Q: What does DFT-HSE06 give for the (100) surface plane of Ta2NbMo5 (No. 139) (11.2 Å thick layer) (remark: doubtful: it includes the strain energy of another functional's geometry)?
A: The surface energy is 3.10 J/m2.

Task: estimate the DFT-PBEsol result for the (101) surface of NaTlO2 (I41/amd) (4.3 Å film).
Answer: surface energy 0.46 J/m2

Task: estimate the DFT-PBEsol result for the (001) surface plane of NiBiSe (No. 198) (12.3 Å thick layer).
Answer: surface energy 0.60 J/m2

Task: estimate the r²SCAN+rVV10 result for the (11-20) surface plane of KBrF6 (No. 166) (7.7 Å thick layer).
Answer: surface energy 0.17 J/m2

Task: estimate the DFT-HSE06 result for the (001) surface plane of SrPd4Si2 (No. 136) (3.8 Å thick layer) (remark: doubtful: it includes the strain energy of another functional's geometry).
Answer: surface energy 1.26 J/m2

Task: estimate the DFT-r2SCAN result for the (11-20) surface of Sc2ZrN3 (P-3m1) (9.5 Å film).
Answer: surface energy 3.04 J/m2

Q: What does DFT-PBEsol give for the (100) surface plane of Fe5Ga (No. 65) (3.9 Å thick layer)?
A: The surface energy is 2.50 J/m2.

Q: What does DFT-HSE06 give for the (10-10) surface plane of MgHfSn2 (No. 166) (4.8 Å thick layer) (remark: doubtful: it includes the strain energy of another functional's geometry)?
A: The surface energy is 0.81 J/m2.

Task: estimate the PET-OMat-S (machine-learned potential) result for the (11-20) surface plane of LaPdSi (No. 194) (8.4 Å thick layer).
Answer: surface energy 1.18 J/m2

Task: estimate the DFT-PBEsol result for the (001) surface plane of Ba2MgO3 (No. 15) (18.7 Å thick layer).
Answer: surface energy 0.73 J/m2

Q: What does DFT-r2SCAN give for the (110) surface of TaWMo2 (P4/mmm) (4.5 Å film)?
A: The surface energy is 3.11 J/m2.

Task: estimate the PET-OMat-S+D3(BJ) (machine-learned potential) result for the (010) surface plane of InGaTe3 (No. 9) (6.4 Å thick layer).
Answer: surface energy 0.38 J/m2

Q: What does N12 give for the (010) surface plane of MgZn2SSe2 (No. 44) (10.0 Å thick layer) (remark: doubtful: it includes the strain energy of another functional's geometry)?
A: The surface energy is 0.38 J/m2.

Task: estimate the DFT (LDA) result for the (100) surface plane of Y2Ni2Cu3 (No. 12) (4.4 Å thick layer) (remark: doubtful: it includes the strain energy of another functional's geometry).
Answer: surface energy 1.32 J/m2

Q: What does SOGGA give for the (100) surface plane of LaNiRuGe2 (No. 119) (6.1 Å thick layer) (remark: doubtful: it includes the strain energy of another functional's geometry)?
A: The surface energy is 1.74 J/m2.

Task: estimate the DFT-r2SCAN result for the (001) surface of TiPd4Ni3Ge4 (P-42m) (19.2 Å film) (remark: doubtful).
Answer: surface energy 0.88 J/m2

Task: estimate the PBEsol+SOC result for the (110) surface plane of CoCuInBi (No. 26) (6.4 Å thick layer).
Answer: surface energy 0.57 J/m2

Q: What does PET-OMat-S (machine-learned potential) give for the (10-10) surface plane of Cu2FeAlO4 (No. 164) (7.3 Å thick layer)?
A: The surface energy is 0.81 J/m2.

Q: What does PET-MAD-S 1.6+D3(BJ) (machine-learned potential) give for the (11-20) surface plane of KZnP (No. 194) (8.1 Å thick layer)?
A: The surface energy is 0.78 J/m2.

Q: What does DFT-HSE06 give for the (110) surface plane of In2SbSe (No. 123) (11.9 Å thick layer) (remark: doubtful: it includes the strain energy of another functional's geometry)?
A: The surface energy is 0.22 J/m2.

Q: What does r²SCAN+SOC give for the (100) surface plane of Ca2Ag (No. 139) (7.3 Å thick layer) (remark: doubtful: it includes the strain energy of another functional's geometry)?
A: The surface energy is 0.75 J/m2.

Task: estimate the DFT-HSE06 result for the (100) surface of TiRh5 (Cmmm) (5.7 Å film) (remark: doubtful: it includes the strain energy of another functional's geometry).
Answer: surface energy 2.74 J/m2

Task: estimate the MACE-MPA-0 (machine-learned potential) result for the (100) surface plane of rutile-type RuO2 (6.7 Å thick layer).
Answer: surface energy 1.33 J/m2

Q: What does DFT-r2SCAN give for the (11-20) surface plane of RbNaPb2As2 (No. 156) (8.5 Å thick layer)?
A: The surface energy is 0.41 J/m2.